Simulation summary

* GeN (P6_3/mmc, No. 194): r²SCAN+rVV10 formation energy from the elements 0.0 eV/atom
* Cs2LiW2NSe6 (P-42_1m, No. 113): r²SCAN+rVV10 formation energy from the elements -0.8 eV/atom
* spinel CoRh2O4: r²SCAN+U formation energy from the elements -1.1 eV/atom
* NdNi2Si2 (I4/mmm, No. 139): DFT (r2SCAN) formation energy from the elements -0.8 eV/atom
* Rb3CuF6 (P21/c): DFT (r2SCAN) formation energy from the elements -2.5 eV/atom
* LuSc22MoSe24S24 (P1, No. 1): DFT (r2SCAN) formation energy from the elements -1.7 eV/atom
* LaNi2Zn3 (P6/mmm, No. 191): DFT (r2SCAN) formation energy from the elements -0.4 eV/atom
* CuAlSi2N4 (I-4, No. 82): DFT (r2SCAN) formation energy from the elements -1.1 eV/atom
* Cu3Mn2Ta2O12 (Pn-3): r²SCAN+U formation energy from the elements -2.0 eV/atom
* Zn7TlInGe7As16 (P1, No. 1): hybrid DFT (HSE06) formation energy from the elements -0.2 eV/atom
* Mn(H2PO4)2 (C2/c, No. 15): r²SCAN+U+rVV10 formation energy from the elements -1.9 eV/atom
* BeIn2O4 (Pnma, No. 62): DFT (r2SCAN) formation energy from the elements -2.1 eV/atom